DFT results

According to DFT-r2SCAN, a Mo substitutional on Ta (site 3 of 3) in C5NbTa3V [R3m, No. 160] (with 11.1% molybdenum) has a near-Fermi-level density of states (DOS, window half-width ≈ 0.4 eV) of 0.391 states/eV per atom.
At the rev-vdW-DF2 level, a Re substitutional on Si in 1T-SiTe2 [P-3m1, No. 164] (with 11.1% rhenium) (remark: doubtful: it relaxed to a cell whose proportions differ from the given one's by over 8%) shows a near-Fermi-level density of states (DOS, window half-width ≈ 0.4 eV) of 0.560 states/eV per atom.